crystal; symmetry; system; method; remark; result
ordered Hf0.25Zr0.75O2 (112) surface; P-1; outermost layer 2 O, subsurface 2 O and 2 O; r2SCAN meta-GGA; -; theoretical gap at face 3.90 eV
Cd2B2O5 (cadmium pyroborate); P-1; Cd self-interstitial (Cd_i), growth conditions giving the lowest defect formation energy; r2SCAN with HSE06 band edges; further charges may be stable; "formation energy with Fermi level at valence band top (charge +2) -3.10 eV; formation energy with Fermi level at valence band top (charge +1) 0.17 eV; formation energy with Fermi level at valence band top (charge 0) 3.31 eV"
RbBa4Sb3O (112) surface; I4/mcm; outermost layer half a plane of Rb2O2, subsurface Ba, from the bulk band edges; HSE06 hybrid DFT; -; ionization energy 2.49 eV
WO2Cl2 (tungsten(VI) dichloride dioxide); Pmc21; F-for-O substitution (F_O), 2a site at (0, 0.49, 0.48); HSE06 hybrid DFT; further charges may be stable; "transition level above valence band (+1/0) 2.54 eV; transition level below conduction band (+1/0) 0.65 eV"
zinc-blende GeSi; F-43m; Cd on Ge's site, in the growth that favours it most; r2SCAN with HSE06 band edges; -; formation energy with Fermi level in mid gap 2.24 eV
zinc-blende gallium(III) arsenide; F-43m; B-for-Ga substitution adjacent to a Se-for-As substitution (B_Ga–Se_As); HSE06 hybrid DFT; at or just beyond a band edge in HSE06; "transition level above valence band (+1/0) 1.40 eV; transition level below conduction band (+1/0) -0.05 eV"
Ag2HgSnSe4; Pmn21; Ni-for-Sn substitution (Ni_Sn), growth conditions giving the lowest defect formation energy; r2SCAN+rVV10 with HSE06 band edges; -; "formation energy with Fermi level at valence band top (charge +2) 1.87 eV; formation energy with Fermi level at valence band top (charge +1) 1.27 eV; formation energy with Fermi level at valence band top (charge -1) 1.60 eV; formation energy with Fermi level at valence band top (charge -2) 2.47 eV"
Y2Mo4O15; P21/c; v_Y migration, ion charge: 3, path: the easiest; HSE06 on a learned potential's paths; In the semilocal functional, the barrier in all three directions came out 0.31 eV below that of the easiest path, which can't be so. The two calculations each had a search of their own, and differ in their size corrections or in the hops that they took to DFT, so both are that unsure. HSE06's barrier rests on the search for the easiest path, and may be as unsure; migration barrier 2.71 eV
cubic rubidium selenide (110) surface; -; outermost layer half a plane of Rb2Se, subsurface Rb2Se; r2SCAN+rVV10; -; "filled surface states above valence top 0.46 eV; tensile surface stress averaged over directions 0.2 N/m"
GeF3 (100) surface; Fm-3m; outermost layer F, subsurface Ge2F4, from the bulk band edges; r2SCAN meta-GGA; -; ionization energy 8.60 eV
HfSi0.5Ge1.5; Cmcm; random alloy; r2SCAN meta-GGA; -; "mixing energy 9.7 meV/atom; interaction parameter 0.078 eV per shared site; density 9.59 g/cm³; volume above Vegard's law 0.1 %"
Mg2CdO3; Cc; (33-1) surface, ending in O over Mg2CdO, from the bulk band edges; HSE06 hybrid DFT; -; electron affinity 3.43 eV